Calculated properties

According to HSE06 on r2SCAN geometries, an O atom (bonded to 3 In and 1 Zn at 1.91 to 2.52 Å) in low-density amorphous InGaZnO4 (5.53 g/cm³) (no defects, quench #6) (remark: such values missed their lab check; a learned potential made the glass) has an oxygen-17 quadrupolar coupling C_Q of 4.01 MHz.
According to harmonic transition-state theory on optB88-vdW//rev-vdW-DF2, the reaction C2H2* → 2 CH* on Si-terminated hexagonal MoSi2(10-11) (remark: the same calculation in rev-vdW-DF2 missed its lab check on barriers; a much lower path may exist) has a decadic logarithm of the forward rate coefficient in s⁻¹ at 200 °C of -3.6, a decadic logarithm of the forward rate coefficient in s⁻¹ at 300 °C of -0.6, a decadic logarithm of the forward rate coefficient in s⁻¹ at 400 °C of 1.5, a log10 of the backward rate constant in site⁻¹ s⁻¹ at 300 °C and unit coverages of 0.8 and a log10 of the reaction probability per gas-surface collision at 300 °C of 0.0.
According to rev-vdW-DF2, CN adlayer on the Pt(111) surface (A = 1.29 nm²) has an electron work function at a surface coverage of 0.8 nm⁻² of 6.16 eV, a mean Bader charge per adsorbate at 0.8 per nm² of -0.43 e, an electron work function at a surface coverage of 3.1 nm⁻² of 6.77 eV, a mean Bader charge per adsorbate at 3.1 per nm² of -0.39 e, an electron work function at a surface coverage of 4.7 nm⁻² of 7.54 eV and a mean Bader charge per adsorbate at 4.7 per nm² of -0.33 e.
According to r2SCAN, Br at a substitutional site (Br_{Si}) in elemental silicon-I (net charge +1 e) (remark: rough, as its electronic state depends on the k-points) has a smallest eigenvalue of the on-site force-constant matrix of Br of 1.6 eV/Å², a middle eigenvalue of the on-site force-constant matrix of Br of 1.6 eV/Å² and an on-site IFC of Br (stiffest axis) of 2.1 eV/Å².
According to r2SCAN+rVV10//rev-vdW-DF2, adsorbed SiF3N(CH3)2 on Ni/Si-terminated NiSi(111) (remark: the same calculation in rev-vdW-DF2 missed its lab check on binding energies) has a harmonic free energy of adsorption at 10 Pa and 200 °C of 0.53 eV, a harmonic free energy of adsorption at 10 Pa and 300 °C of 0.81 eV and a harmonic free energy of adsorption at 10 Pa and 400 °C of 1.09 eV.
At the r2SCAN+rVV10 level, the ligand transfer F* + SiHCl(CH3)2 → Cl* + SiHF(CH3)2, which hands Cl to a top Sn atom (originally bonded to 6 F) on (001) facet of SnF4 (cell area 1.65 nm²) shows an interatomic Cl-Sn distance in the activated complex (bond made by the reaction) of 2.38 Å, an interatomic Si-F distance in the activated complex (bond made by the reaction) of 2.42 Å, a r(Si-Cl) at the TS, bond broken of 2.55 Å, a r(F-Sn) at the TS, bond broken of 2.03 Å and a minimum possible magnitude of the TS imaginary frequency of 195 cm^-1.
At the r2SCAN+rVV10 level, the reaction Ga* + 3 F* + 3 Hhfac(g) → Ga vacancy + Ga(hfac)3(g) + 3 HF(g) at a top Ga atom (originally bonded to 5 F) on glassy GaF3 (cell area 1.39 nm²) (remark: this method missed its lab check on which materials etch; one site of one small amorphous model) shows an energy of the overall reaction per atom removed of 1.50 eV.
According to PBE0-D3(BJ)//ωB97X-D3(BJ), gas-phase dissociative attachment (e + SiH3(OH) → OH + SiH3⁻) (remark: not checked against measurements) has a minimum energy thermochemically required for the reaction at 0 K of 3.69 eV.